GGA-PBEsol run on AgNaSiTe₄Zn (I4̄, No. 82) (remark: doubtful: the cell and its end members may not have kept one structure) finished: energy of mixing from Na2ZnSiTe4 and Ag2ZnSiTe4 in the I-4 structure = 10.22 meV/atom